First-principles data

With r2SCAN, we obtain for Sn2Au7Rb4 (R-3m) a r2SCAN square-wire resistivity ρ (w = 8 nm, T = 300 K) of 99.3 μΩ cm.
Calculations on Sn4CaTe5 (Imm2) with r2SCAN+rVV10 yield a formation enthalpy of -0.6 eV per atom.
Calculations on CuIrLi4 (P6/mmm) with r2SCAN yield a formation enthalpy of -0.1 eV per atom.
With r2SCAN, we obtain for A15 HgZr3 a volumetric mass density of 9.04 g cm⁻³, an E_compound − E_competing phases of -72 meV per atom, an E_coh of 4.59 eV per atom and a total density of states (TDOS) at E_F of 0.73 per eV per atom.
With HSE06, we obtain for ScHO (F-43m) (temperature: 300) a HSE06 κ_ph(300 K) along the crystallographic c axis from the Peierls–Boltzmann equation of 23.70 W/m·K.
Calculations on Li3O2 (P63/mmc) with r2SCAN yield a formation enthalpy of -1.6 eV per atom.
With r2SCAN, we obtain for the (001) CdPtSc surface (Cmcm) an E_vac − E_F of 4.0 eV.
With r2SCAN+rVV10, we obtain for the (100) NbS2 surface (C2/m) an E_vac − E_F of 5.5 eV.
With r2SCAN, we obtain for Al6GaK (R-3m) a total magnetic moment per atom of 0.0 μB per atom.
Calculations on BiSr4AsO (I4mm) with AMSET without the carriers' screening of phonons (r2SCAN's bands fitted to HSE06's, with spin-orbit coupling) yield a relative contribution of polar optical phonons to electron scattering in the pure crystal at 600 K of 98 %, an n-type power factor anisotropy at 600 K (AMSET, best-axis peak over worst-axis value at the same doping) of 8.4, an AMSET power factor at 600 K and optimal electron doping along the most favourable axis of 4.7 μW/(cm K²), an electrical conductivity at an electron concentration of 10¹⁹ cm⁻³ and 600 K (AMSET) of 34 S/cm and a μ_n from AMSET at 600 K and 10¹⁹ electrons/cm³ of 21 cm²/Vs.
With r2SCAN, we obtain for the (130) Hf2MgN3 surface (Immm) an E_vac − E_F of 1.9 eV.
Calculations on Mg3Pb2Sr2Tl2Ge4S16 (I-42d) (temperature: 300) with r2SCAN yield a lattice thermal conductivity κ_L in the c direction at room temperature from the phonon BTE with the r2SCAN functional of 0.36 W/m·K.
Calculations on SiSF8 (R3) with r2SCAN+rVV10 yield a calculated band gap of 6.0 eV.
With AMSET (on r2SCAN's bands), we obtain for ZnMgGe2As4 (C2) a photodiode electron mobility μ_n of 5153.6 cm²/Vs and a μ_h (photodiode) of 516.2 cm²/Vs.
Calculations on CdZnO2 (Pna21) with r2SCAN, at 0 K, by one route yield a spontaneous polarization of 73.1 μC cm⁻².
Calculations on Ga7Fe16Hf6 (I4/mmm) with r2SCAN yield a bulk elastic modulus of 138 GPa.
Calculations on SnPb2GeTe4 (Cm) (temperature: 600, bands: hse06, carriers: electrons, doping: 19) with strained cells' levels (r2SCAN, without spin-orbit coupling) yield an electron DP constant of 3.5 eV.
Calculations on the (11-20) SnLaPb2NaSe5 surface (R3m) with r2SCAN yield a specific surface energy of 0.5 J/m².
With r2SCAN's bands fitted to HSE06's (with spin-orbit coupling), we obtain for LiBiTe2 (R-3m) (temperature: 300, bands: hse06, carriers: holes, doping: 19) a HSE06+SOC band gap of the bands used of 0.49 eV.
With r2SCAN+rVV10, we obtain for VKCl6 (I-4) a bulk elastic modulus of 13 GPa.
With r2SCAN, we obtain for BeReWTa (F-43m) a bulk elastic modulus of 243 GPa.
With HSE06, we obtain for MnGe2O6 (Pnnm) a maximum local magnetic moment of 2.57 μ_B, a magnetization of 0.00 T and a min(E_non-FM) − E_FM of -3 meV per magnetic atom.
Calculations on Mn5Zn6Ge2SiN14 (P1) with r2SCAN yield an elastic shear modulus of 59 GPa and a modulus of elasticity of 159 GPa.
With r2SCAN, we obtain for K2C8Br (R-3m) a photon-energy span of the optically clear window above the lowest-lying plasmon mode of 1.32 eV, a hyperbolic window width ΔE of 1.45 eV, a chroma C* of 63, a CIELAB L* of 47, a color coordinate a* of 48 and a b* value of 42.